An O atom (neighbours Ga at 1.90 Å (which has 4 O), Zn at 1.96 Å (3 O), Zn at 2.08 Å (4 O), In at 2.26 Å (5 O); 2.98 Å from the defect) at an O vacancy (charge +2; the missing O was bonded to 1 In and 2 Zn; nearest metals Zn at 2.2 Å, In at 2.6 Å, Zn at 2.9 Å, Zn at 3.2 Å and In at 3.2 Å) in a-InGaZnO (In:Ga:Zn = 3:1:2) (broadening of 1 eV, energy axis shifted so the ZnO peak matches experiment) was studied in r²SCAN with a full core hole (remark: not checked against measurements; a learned potential made the glass), where its O K-edge XANES peak height (absolute cross section, peak 1 of 2) equals 1.24 Mb and its absolute height of the 2nd of 2 peaks in the oxygen K-edge absorption spectrum equals 0.95 Mb. An O atom (neighbours Ga at 1.85 Å (which has 4 O), Ga at 1.86 Å (5 O), In at 2.23 Å (6 O)) in a-InGaZnO (In:Ga:Zn = 1:2:1) (melt-quench model no. 1, without defects, 1 eV smearing, energy calibration from the experimental ZnO peak position) was studied in r²SCAN with a full core hole (remark: not checked against measurements; a learned potential made the glass), where its O K-edge XANES peak height (absolute cross section, peak 1 of 2) equals 0.99 Mb and its absolute height of the 2nd of 2 peaks in the oxygen K-edge absorption spectrum equals 1.01 Mb. An O atom (neighbours Zn at 2.00 Å (which has 5 O), In at 2.04 Å (5 O), In at 2.05 Å (5 O)) in amorphous InGaZnO4 of low density (5.24 g/cm³) (defect-free, quenched sample 2, 1 eV broadening, energy scale calibrated to ZnO's measured peak) was studied in r²SCAN with half a core hole (remark: not checked against measurements; a learned potential made the glass), where its O K-edge XANES peak height (absolute cross section, peak 1 of 4) equals 0.95 Mb, its absolute height of the 2nd of 4 peaks in the oxygen K-edge absorption spectrum equals 0.82 Mb, its O K-edge XANES intensity at the top of peak 3 of 4 (as a cross section) equals 0.64 Mb and its O K-edge XAS peak cross-section (peak 4 of 4) equals 0.44 Mb. Within LAK with a full core hole on r²SCAN geometries, an O atom (neighbours Ga at 1.87 Å (which has 4 O), Zn at 1.95 Å (4 O), Zn at 2.10 Å (4 O), Zn at 2.11 Å (4 O)) in a-InGaZnO (In:Ga:Zn = 1:3:6) (melt-quench model no. 4, without defects, 1 eV smearing, energy calibration from the experimental ZnO peak position) (remark: not checked against measurements; a learned potential made the glass) is found to have an O K-edge XANES peak height (absolute cross section, peak 1 of 3) of 1.37 Mb, an absolute height of the 2nd of 3 peaks in the oxygen K-edge absorption spectrum of 0.82 Mb and an O K-edge XANES intensity at the top of peak 3 of 3 (as a cross section) of 0.42 Mb. An O atom (neighbours In at 2.12 Å (which has 5 O), In at 2.19 Å (6 O), In at 2.22 Å (6 O), Ga at 2.22 Å (5 O)) in amorphous In-Ga mixed oxide with a molar In-to-Ga ratio of 1:1 (melt-quench model no. 2, without defects, 1 eV smearing, energy calibration from the experimental ZnO peak position) was studied in r²SCAN with half a core hole (remark: not checked against measurements; a learned potential made the glass), where its O K-edge XANES peak height (absolute cross section, peak 1 of 2) equals 1.05 Mb and its absolute height of the 2nd of 2 peaks in the oxygen K-edge absorption spectrum equals 1.05 Mb. An O atom (neighbours In at 2.06 Å (which has 5 O), In at 2.08 Å (6 O), In at 2.13 Å (5 O)) in a-InGaZnO (In:Ga:Zn = 10:1:1) (melt-quench model no. 1, without defects, 1 eV smearing, energy calibration from the experimental ZnO peak position) was studied in r²SCAN with half a core hole (remark: not checked against measurements; a learned potential made the glass), where its O K-edge XANES peak height (absolute cross section, peak 1 of 3) equals 1.30 Mb, its absolute height of the 2nd of 3 peaks in the oxygen K-edge absorption spectrum equals 0.80 Mb and its O K-edge XANES intensity at the top of peak 3 of 3 (as a cross section) equals 0.60 Mb. An O atom (neighbours Ga at 1.88 Å (which has 5 O), Ga at 1.89 Å (5 O), Ga at 1.91 Å (5 O)) in a-Ga2O3 (melt-quench model no. 4, without defects, 1 eV smearing, energy calibration from the experimental ZnO peak position) was studied in r²SCAN with half a core hole (remark: not checked against measurements; a learned potential made the glass), where its O K-edge XANES peak height (absolute cross section, peak 1 of 3) equals 1.01 Mb, its absolute height of the 2nd of 3 peaks in the oxygen K-edge absorption spectrum equals 1.24 Mb and its O K-edge XANES intensity at the top of peak 3 of 3 (as a cross section) equals 0.52 Mb. An O atom (neighbours Ga at 1.82 Å (which has 4 O), Ga at 1.87 Å (5 O), Zn at 2.01 Å (5 O); 3.31 Å from the defect) at an O vacancy (charge +2; the missing O was bonded to 1 In, 1 Ga and 1 Zn; nearest metals In at 2.4 Å, Zn at 2.4 Å, Ga at 3.2 Å, Ga at 3.3 Å and In at 3.4 Å) in amorphous In-Ga-Zn oxide (In:Ga:Zn = 1:3:2) (1 eV broadening, energy scale calibrated to ZnO's measured peak) was studied in LAK with a full core hole on r²SCAN geometries (remark: not checked against measurements; a learned potential made the glass; includes a lasting rearrangement of the glass), where its O K-edge XANES peak height (absolute cross section, peak 1 of 3) equals 0.96 Mb, its absolute height of the 2nd of 3 peaks in the oxygen K-edge absorption spectrum equals 0.89 Mb and its O K-edge XANES intensity at the top of peak 3 of 3 (as a cross section) equals 0.79 Mb. An O atom (neighbours Zn at 1.97 Å (which has 4 O), In at 2.06 Å (5 O), In at 2.12 Å (5 O)) in a-InGaZnO (In:Ga:Zn = 2:1:1) (melt-quench model no. 1, without defects, 1 eV smearing, energy calibration from the experimental ZnO peak position) was studied in r²SCAN with a full core hole (remark: not checked against measurements; a learned potential made the glass), where its O K-edge XANES peak height (absolute cross section, peak 1 of 4) equals 0.93 Mb, its absolute height of the 2nd of 4 peaks in the oxygen K-edge absorption spectrum equals 0.72 Mb, its O K-edge XANES intensity at the top of peak 3 of 4 (as a cross section) equals 0.68 Mb and its O K-edge XAS peak cross-section (peak 4 of 4) equals 0.34 Mb. An O atom (neighbours Zn at 1.96 Å (which has 4 O), In at 2.02 Å (4 O), In at 2.12 Å (5 O)) in amorphous In-Ga-Zn oxide (In:Ga:Zn = 5:1:6) (defect-free, quenched sample 3, 1 eV broadening, energy scale calibrated to ZnO's measured peak) was studied in r²SCAN with a full core hole (remark: not checked against measurements; a learned potential made the glass), where its O K-edge XANES peak height (absolute cross section, peak 1 of 4) equals 1.02 Mb, its absolute height of the 2nd of 4 peaks in the oxygen K-edge absorption spectrum equals 0.55 Mb, its O K-edge XANES intensity at the top of peak 3 of 4 (as a cross section) equals 0.64 Mb and its O K-edge XAS peak cross-section (peak 4 of 4) equals 0.64 Mb. Within r²SCAN with half a core hole, an O atom (neighbours Ga at 1.90 Å (which has 5 O), In at 2.10 Å (5 O), In at 2.20 Å (6 O), In at 2.32 Å (6 O)) in amorphous In-Ga mixed oxide with a molar In-to-Ga ratio of 3:1 (melt-quench model no. 3, without defects, 1 eV smearing, energy calibration from the experimental ZnO peak position) (remark: not checked against measurements; a learned potential made the glass) is found to have an O K-edge XANES peak height (absolute cross section, peak 1 of 2) of 0.98 Mb and an absolute height of the 2nd of 2 peaks in the oxygen K-edge absorption spectrum of 1.00 Mb. An O atom (neighbours Ga at 1.83 Å (which has 4 O), Ga at 1.86 Å (3 O), Zn at 1.93 Å (4 O); 2.71 Å from the defect) at an O vacancy (charge 0; the missing O was bonded to 3 In and 1 Ga; nearest metals Ga at 1.8 Å, In at 2.0 Å, In at 2.4 Å, In at 2.5 Å and Ga at 3.5 Å) in a-InGaZnO (In:Ga:Zn = 2:1:2) (broadening of 1 eV, energy axis shifted so the ZnO peak matches experiment) was studied in LAK with a full core hole on r²SCAN geometries (remark: not checked against measurements; a learned potential made the glass), where its O K-edge XANES peak height (absolute cross section, peak 1 of 4) equals 0.96 Mb, its absolute height of the 2nd of 4 peaks in the oxygen K-edge absorption spectrum equals 0.77 Mb, its O K-edge XANES intensity at the top of peak 3 of 4 (as a cross section) equals 0.60 Mb and its O K-edge XAS peak cross-section (peak 4 of 4) equals 0.50 Mb. An O atom (of a hydroxyl; neighbours In at 2.08 Å (which has 6 O), In at 2.18 Å (5 O), Zn at 2.27 Å (5 O); H at 1.010 Å; 1.01 Å from the defect) at interstitial H (charge +1; as a hydroxyl; nearest metals Zn at 2.5 Å, Zn at 2.5 Å, In at 2.5 Å, Ga at 2.8 Å and Ga at 2.8 Å) in amorphous In-Ga-Zn oxide (In:Ga:Zn = 4:2:3) (1 eV broadening, energy scale calibrated to ZnO's measured peak) was studied in r²SCAN with half a core hole (remark: not checked against measurements; a learned potential made the glass), where its O K-edge XANES peak height (absolute cross section, peak 1 of 4) equals 0.53 Mb, its absolute height of the 2nd of 4 peaks in the oxygen K-edge absorption spectrum equals 0.74 Mb, its O K-edge XANES intensity at the top of peak 3 of 4 (as a cross section) equals 1.01 Mb and its O K-edge XAS peak cross-section (peak 4 of 4) equals 1.05 Mb. Within r²SCAN with a full core hole, an O atom (neighbours Ga at 1.82 Å (which has 4 O), Zn at 1.89 Å (4 O), Zn at 2.03 Å (4 O)) in a-InGaZnO (In:Ga:Zn = 1:1:2) (melt-quench model no. 3, without defects, 1 eV smearing, energy calibration from the experimental ZnO peak position) (remark: not checked against measurements; a learned potential made the glass) is found to have a cross-section at the top of the only O K-edge NEXAFS peak of 1.24 Mb. An O atom (neighbours In at 2.08 Å (which has 5 O), In at 2.28 Å (6 O), In at 2.32 Å (6 O), In at 2.52 Å (6 O)) in a-In2O3 (melt-quench model no. 2, without defects, 1 eV smearing, energy calibration from the experimental ZnO peak position) was studied in r²SCAN with half a core hole (remark: not checked against measurements; a learned potential made the glass), where its O K-edge XANES peak height (absolute cross section, peak 1 of 4) equals 0.79 Mb, its absolute height of the 2nd of 4 peaks in the oxygen K-edge absorption spectrum equals 1.07 Mb, its O K-edge XANES intensity at the top of peak 3 of 4 (as a cross section) equals 1.02 Mb and its O K-edge XAS peak cross-section (peak 4 of 4) equals 0.37 Mb. Within r²SCAN with half a core hole, an O atom (neighbours Zn at 1.87 Å (which has 4 O), Zn at 2.07 Å (4 O), In at 2.10 Å (5 O), Zn at 2.44 Å (5 O); 3.99 Å from the defect) at an O vacancy (charge 0; the missing O was bonded to 1 Ga and 2 Zn; nearest metals Ga at 1.5 Å, Zn at 1.7 Å, Zn at 1.7 Å, Zn at 3.4 Å and Zn at 3.4 Å) in a-InGaZnO (In:Ga:Zn = 1:1:4) (broadening of 1 eV, energy axis shifted so the ZnO peak matches experiment) (remark: not checked against measurements; a learned potential made the glass) is found to have an O K-edge XANES peak height (absolute cross section, peak 1 of 4) of 0.82 Mb, an absolute height of the 2nd of 4 peaks in the oxygen K-edge absorption spectrum of 0.97 Mb, an O K-edge XANES intensity at the top of peak 3 of 4 (as a cross section) of 0.92 Mb and an O K-edge XAS peak cross-section (peak 4 of 4) of 0.38 Mb.